{"compound": "amorphous Si4O5N2 network", "system": "reaction Si-N + HCl → Si-Cl + H-N of one molecule with one Si-N bond, one 1.75 Å bond picked for low TS energy and forming Si–N–Si angles of 115° and 129°, with 2 O and 2 N on the attacked Si and 3 Si on the leaving N", "method": "transition-state theory on r²SCAN+rVV10", "remark": "not checked against measurements; a learned potential made the glass; rough, as the saddle's unstable mode wasn't resolved; the attacked bond doesn't fully break; no tunnelling or back reaction", "log10 of the prefactor in s⁻¹ (including the zero-point term, 900 °C)": 11.7}
{"compound": "amorphous GeSe network", "system": "reaction Ge-Se + NH3 → Ge-NH2 + H-Se of one molecule with one Ge-Se bond, single representative bond, d(Ge–Se) = 2.4 Å, ∠Ge–Se–Ge = 94°, attacked Ge bonded to 2 Se + 2 Ge, leaving Se to 2 Ge", "method": "transition-state theory on r²SCAN+rVV10", "remark": "not checked against measurements; a learned potential made the glass; other bonds change too; a higher saddle may lie on the way; no tunnelling or back reaction", "log10 of the prefactor in s⁻¹ (including the zero-point term, 25 °C)": 15.3, "log10 of the rate constant in s⁻¹ (once the molecule is beside the bond, 400 °C)": 3.2, "log10 of the rate per bond in s⁻¹ (in equilibrium with the gas at 1 bar, 400 °C)": -7.1, "log10 of the prefactor in s⁻¹ (including the zero-point term, 400 °C)": 14.0, "log10 of the rate constant in s⁻¹ (once the molecule is beside the bond, 900 °C)": 7.4, "log10 of the rate per bond in s⁻¹ (in equilibrium with the gas at 1 bar, 900 °C)": -1.5}